Calculated properties

the gas-phase oxidative addition W(CO)5 + GeH4 → WH(GeH3)(CO)5 was studied in PBE0-D3(BJ) on a saddle from the learned potential OrbMol-v2 (remark: not checked against measurements; DFT didn't confirm this saddle), where its saddle-point electronic energy relative to the reactant asymptote on the singlet PES (step 2 of 2) equals 164.0 kJ mol⁻¹. the gas-phase oxidative addition NbHCp2 + CH3OH → NbH2(CH3O)Cp2 was studied in PBE0-D3(BJ) on a saddle from the learned potential OrbMol-v2 (remark: not checked against measurements; DFT didn't confirm this saddle), where its triplet-path TS energy relative to the isolated reactants (electronic, no ZPE) equals 215.3 kJ mol⁻¹. the gas-phase ligand-exchange reaction PtF₆ + SiH₃N(CH₃)₂ → Pt(N(CH₃)₂)F₅ + SiH₃F was studied in PBE0-D3(BJ) on a saddle from the learned potential OrbMol-v2 (remark: not checked against measurements; DFT didn't confirm this saddle; strong spin-orbit coupling is left out), where its transition-state electronic energy relative to the separated reactants, triplet path, step 1 of 2 equals -172.2 kJ mol⁻¹. the gas-phase oxidative addition NbHCp2 + SiH4 → NbH2(SiH3)Cp2 was studied in PW6B95-D3(BJ) on a saddle from the learned potential OrbMol-v2 (remark: not checked against measurements; DFT didn't confirm this saddle), where its transition-state electronic energy relative to the separated reactants, triplet path, step 1 of 2 equals 90.4 kJ mol⁻¹ and its transition-state electronic energy relative to the separated reactants, triplet path, step 2 of 2 equals 106.3 kJ mol⁻¹.